hydroxylated monoclinic ZrO2(-111), with 4.5 bridging OH per nm², after adsorbing 1.5 HCl per nm² (1.33 nm² cell) was studied in r2SCAN+rVV10 (remark: a rebuilt layer, which a real surface needn't reach; from a provisional projection), where its mean ICOHP for Cl-Zr pairs where the added Cl binds to 1 Zr equals -3.22 eV and its average Cl–Zr ICOBI of added Cl atoms coordinated to 1 Zr equals 0.52.